We ran r2SCAN meta-GGA on La3Sb2Te (space group P-3m1, No. 164) and found that its mass density is 6.229 g/cm³, its mean nearest-neighbour (NN) spacing is 3.244 Å, its unit-cell edge length a is 4.629 Å, its cell parameter along the c axis is 11.32 Å and its average of the 6 shortest interatomic distances from the La site is 3.272 Å.

We ran r2SCAN meta-GGA on Hf4TiCr (space group Amm2, No. 38) and found that its mass density is 11.49 g/cm³, its mean nearest-neighbour (NN) spacing is 2.793 Å, its unit-cell edge length a is 3.270 Å, its b lattice parameter is 4.821 Å, its cell parameter along the c axis is 14.92 Å and its average of the 8 shortest interatomic distances from the Cr site is 2.766 Å.

When ordered Mg0.5Zn0.5Sc2Se4 (space group F-43m, No. 216) ((001) in-plane biaxial strain of -0.5%) is calculated with r2SCAN meta-GGA, the mass density is 4.402 g/cm³, the mean nearest-neighbour (NN) spacing is 2.562 Å, the shortest center-to-vertex distance in the Se coordination polyhedron is 2.485 Å, the longest Se bond length in the first coordination shell is 2.727 Å and the perpendicular strain ε⊥ along the (001) normal is 0.593 %.

When half-Heusler YNiBi ((001) in-plane biaxial strain of +2%) is calculated with r2SCAN meta-GGA, the mass density is 8.556 g/cm³, the mean nearest-neighbour (NN) spacing is 2.823 Å, the shortest center-to-vertex distance in the Bi coordination polyhedron is 2.823 Å, the longest Bi bond length in the first coordination shell is 2.823 Å and the perpendicular strain ε⊥ along the (001) normal is -0.864 %.

We ran HSE06 hybrid DFT on Sr4OSe3 (space group P4/mmm, No. 123) and found that its mass density is 4.481 g/cm³, its mean nearest-neighbour (NN) spacing is 2.829 Å, its unit-cell edge length a is 4.323 Å, its cell parameter along the c axis is 11.96 Å and its average of the 6 shortest interatomic distances from the O site is 2.907 Å.

We ran DFT (PBEsol) on BaNa4Y4 (space group I4/mmm, No. 139) and found that its mass density is 3.148 g/cm³, its mean nearest-neighbour (NN) spacing is 3.397 Å, its unit-cell edge length a is 10.52 Å, its cell parameter along the c axis is 5.580 Å and its average of the 12 shortest interatomic distances from the Na site is 3.623 Å.

When BaY2Se3 (space group P-3m1, No. 164) (atomic ordering with P-3m1 symmetry) is calculated with r2SCAN meta-GGA, the mass density is 5.592 g/cm³, the mean nearest-neighbour (NN) spacing is 2.981 Å, the unit-cell edge length a is 4.237 Å and the cell parameter along the c axis is 21.09 Å.

When LiTlO (space group P63mc, No. 186) is calculated with HSE06+D3, the mass density is 7.769 g/cm³, the mean nearest-neighbour (NN) spacing is 2.156 Å, the unit-cell edge length a is 3.271 Å, the cell parameter along the c axis is 10.49 Å and the shortest interatomic distance involving Tl is 2.468 Å.

We ran HSE06+D3 on C4H6N2Te3 (space group P21/c, No. 14) and found that its mass density is 3.139 g/cm³, its mean nearest-neighbour (NN) spacing is 1.342 Å, its unit-cell edge length a is 10.70 Å, its b lattice parameter is 23.54 Å, its cell parameter along the c axis is 8.087 Å and its lattice parameter β (conventional cell) is 104.9 degrees.

We ran r2SCAN meta-GGA on Ga6As5Sb (space group P3m1, No. 156) and found that its mass density is 5.335 g/cm³, its mean nearest-neighbour (NN) spacing is 2.464 Å, its unit-cell edge length a is 4.064 Å, its cell parameter along the c axis is 19.90 Å and its average of the 4 shortest interatomic distances from the Ga site is 2.489 Å.

Measurements on CaVO3 (Pm-3m) find a = 3.76 Å (cubic perovskite). Measurements on CaVO3 (perovskite type, Pnma) find a density of 4.291 g/cm³ (X-ray cell volume). We ran r2SCAN meta-GGA on cubic CaVO3 and found that its mass density is 4.254 g/cm³, its mean nearest-neighbour (NN) spacing is 2.050 Å, its unit-cell edge length a is 3.786 Å and its average of the 12 shortest interatomic distances from the Ca site is 2.677 Å.

We ran r2SCAN meta-GGA on Ta2MoAs6 (space group C222, No. 21) and found that its mass density is 9.624 g/cm³, its mean nearest-neighbour (NN) spacing is 2.624 Å, its unit-cell edge length a is 4.793 Å, its b lattice parameter is 8.281 Å, its cell parameter along the c axis is 7.888 Å and its average of the 12 shortest interatomic distances from the Ta site is 2.946 Å.

When C6H9N3Se2 (space group P21, No. 4) is calculated with HSE06+D3, the mass density is 1.760 g/cm³, the mean nearest-neighbour (NN) spacing is 1.190 Å, the unit-cell edge length a is 6.381 Å, the b lattice parameter is 8.012 Å, the cell parameter along the c axis is 10.38 Å and the lattice parameter β (conventional cell) is 89.73 degrees.

When Bi2TaNbO8 (space group P2/c) is calculated with r2SCAN meta-GGA, the mass density is 7.210 g/cm³, the mean nearest-neighbour (NN) spacing is 1.937 Å, the unit-cell edge length a is 6.270 Å, the b lattice parameter is 10.54 Å, the cell parameter along the c axis is 6.271 Å and the lattice parameter β (conventional cell) is 114.3 degrees.

As measured, HfSe2 (P-3m1) has a density of 7.46 g/cm³. We ran r²SCAN+D3(BJ) on HfSe2 (space group R-3m, No. 166) and found that its mass density is 7.248 g/cm³, its mean nearest-neighbour (NN) spacing is 2.663 Å, its unit-cell edge length a is 3.746 Å, its cell parameter along the c axis is 19.03 Å and its average of the 6 shortest interatomic distances from the Hf site is 2.663 Å.

We ran DFT (PBEsol) on Ni5Te8 (space group C2/m, No. 12) and found that its mass density is 8.050 g/cm³, its mean nearest-neighbour (NN) spacing is 2.579 Å, its unit-cell edge length a is 10.42 Å, its b lattice parameter is 7.726 Å, its cell parameter along the c axis is 8.500 Å and its lattice parameter β (conventional cell) is 127.6 degrees.